Computed values

r2SCAN+rVV10 gives the etch step (*Ge)GeF3 + *Ge-F → *Ge + *Ge + GeF4(g) (GeF4 leaving, with a neighbour's F; once the site has reacted with 2 F2) on slab of Ge(110) whose top-layer atoms are each capped with one F (1.36 nm² surface cell) a Ge-F distance at the transition state (a bond that the reaction forms) of 1.87 Å, a scissile Ge–F bond length in the transition structure of 2.03 Å and a scissile Ge–Ge bond length in the transition-state geometry of 3.30 Å.